First-principles data

## pristine Pt(111) surface, reaction Pt(MeCp)Me3 → C9H15Pt* + H* (dissociative adsorption), cell cross-section 1.07 nm² parallel to the surface
rev-vdW-DF2//r2SCAN+rVV10 results
remark: not checked against measurements; its electronic state is in doubt
product energy referenced to the separated reactants: -1.35 eV
energy of the product at the best site found, relative to the separated reactants: -1.41 eV

## clean (2×2)-reconstructed InAs(111)B surface, reaction Zn(CH3)2(g) → ZnCH3* + CH3* (dissociative adsorption) at two atoms of one trimer (bare As and bare As), cell cross-section 1.92 nm² parallel to the surface
rev-vdW-DF2//r2SCAN+rVV10 results
remark: not checked against measurements; other bonds change too
product energy referenced to the separated reactants: -0.10 eV

## reaction HfCpCl3* → Hf(cyclo[CCHCHCHCH])Cl3* + H* on Si-terminated HfSi(210) (axes b < c < a)
rev-vdW-DF2 results
remark: this method puts whole depositions too far uphill; an adsorbate's ring lies on the surface, and has nearly left its metal
reaction energy for separately adsorbed reactants and products: 0.04 eV

## decomposition of *HCOOH to *HCO and *OH on CO-modified Ru(10-15) (CO coverage 8.9 nm⁻²), 1.35 nm² of surface per periodic cell
rev-vdW-DF2 results
remark: not checked against measurements; the layer rearranges into a higher form than its reference, and a lower one may exist; the search may have missed a lower arrangement of the layer
reaction energy for separately adsorbed reactants and products: -0.31 eV

## the reaction Ru(Me-amd)2* + H* → Ru(Me-amd)* + HMe-amd* on Al/Ru-terminated RuAl(110), HMe-amd: N,N'-dimethylacetamidine, Me-amd: N,N'-dimethylacetamidinate
optB88-vdW//rev-vdW-DF2 results
remark: this method puts whole depositions too far uphill
reaction energy for separately adsorbed reactants and products: 0.81 eV

## otherwise bare Si(001)-(2×1), reaction GeH3* → GeH2* + H* (decomposition of an adsorbed fragment; the group's H moves to a surface Si atom that is three or more bonds from its site) at the two atoms of one dimer (Si-GeH3 and Ge-H), cell cross-section 2.36 nm² parallel to the surface
rev-vdW-DF2//r2SCAN+rVV10 results
remark: not checked against measurements; a bare dimer is flat rather than buckled in some state
ΔE_rxn: 0.52 eV
energy of reaction to the product, lowest-energy site found: -0.93 eV

## N2* dissociation to 2 N* on Ir(100)
optB88-vdW//rev-vdW-DF2 results
remark: not checked against measurements
reaction energy for separately adsorbed reactants and products: 0.44 eV

## dissociation of adsorbed SiClI into adsorbed SiI and Cl on Ni/Si-terminated NiSi(010) (b < a < c setting)
r2SCAN+rVV10//rev-vdW-DF2 results
remark: not checked against measurements
reaction energy for separately adsorbed reactants and products: -0.17 eV

## Si(110) with a monolayer of H (one on each outermost Si atom), etch step (*Si)(*SiH)2Si(OH) + H2O2(g) → (*Si)(*SiH)Si(OH)2 + *SiH(OH) (H2O2 breaking the Si-Si chain bond), computational cell spanning 1.25 nm² in the surface plane
rev-vdW-DF2//r2SCAN+rVV10 results
remark: not checked against measurements
relative energy of the product (separated reactants = 0): -3.84 eV

## MgF2(110) facet, ligand transfer F* + SiCl4 → Cl* + SiFCl3, which hands Cl to a top Mg atom (originally bonded to 5 F), simulation cell with a 1.58 nm² cross-section parallel to the surface
r2SCAN+rVV10 results
remark: not checked against measurements; the ligand ends on another atom
reaction energy from the most strongly bound state found to the separated products: 0.94 eV

## CCCC(CF2)O(ads) → CCCC(CF)O(ads) + F(ads) on Al/Cu-terminated θ-CuAl2(101)
optB88-vdW//rev-vdW-DF2 results
remark: not checked against measurements; the surface itself rearranges
reaction energy for separately adsorbed reactants and products: -1.78 eV

## the reaction HCOOH* → HCO* + OH* on Rh(111) precovered with 1.9 (EtCp) per nm², 1.57 nm² cell
r2SCAN+rVV10//rev-vdW-DF2 results
remark: not checked against measurements; the slab's lower magnetic state isn't used
reaction energy for separately adsorbed reactants and products: -0.37 eV

## H atom transfer from adsorbed CH2CN to the Al-terminated NiAl(100) surface, leaving CHCN*
r2SCAN+rVV10//rev-vdW-DF2 results
remark: not checked against measurements
reaction energy for separately adsorbed reactants and products: 0.19 eV

## reaction Al(N(CH3)2)(dmap)* → Al(N(CH3)2)* + dmap* on Al-terminated Ni2Al3(10-11), dmap: 1-dimethylamino-2-propoxide
rev-vdW-DF2 results
remark: this method puts whole depositions too far uphill
reaction energy for separately adsorbed reactants and products: 0.19 eV

## bond-breaking step that turns adsorbed CH3CH2NH2 into adsorbed CH2CH2NH2 plus hydrogen adatom on Co/Si-terminated CoSi2(110)
r2SCAN+rVV10//rev-vdW-DF2 results
remark: not checked against measurements
reaction energy for separately adsorbed reactants and products: -0.19 eV

## the reaction AlH2(acac)* → AlH(acac)* + H* on Mo(110), acac: acetylacetonate
RPBE//rev-vdW-DF2 results
remark: this method puts whole depositions too far uphill
reaction energy for separately adsorbed reactants and products: -0.25 eV